Computed values

formula	symmetry	functional	volume [Å³/atom]
monoclinic HfZrNbN3	#11	DFT-PBE	12